DFT results

Compound, Symmetry, Case, Functional, Average DOS within approximately ±0.4 eV of the Fermi level [states/eV per atom]
Ca2RhPt3Si4, P-4m2, "neutral calcium on the platinum site (4-fold site), 40-atom cell", SCAN+rVV10, 0.397
YRuIrSi2, I-4m2, -, HSE12s, 0.274